ZnCaO2 (space group P3m1, No. 156) (under an applied pressure of 0.5 GPa) was studied in DFT (PBE), where its calculated smallest direct gap equals 1.631 eV.
Within DFT (PBE), alpha-chromium(III) oxide ((11-20)-plane biaxial strain: +0.5%) is found to have a largest spin moment on one atom of 2.818 μB. When unstrained Cr2O3 (corundum, R-3c) is measured, the ordered moment is 2.8 μB (for Cr, neutron diffraction).
A sheet of KF (potassium fluoride) was studied in r2SCAN meta-GGA, where its mean in-plane Young's modulus of the sheet equals 35.18 N/m.
Ge7SeTe6 (space group R3, No. 146) ((0001)-plane biaxial strain: -3.6%) was studied in DFT (PBEsol) (remark: doubtful: it relaxed to a cell whose proportions differ from the given one's by over 8%), where its volume equals 24.7 Å³ per atom.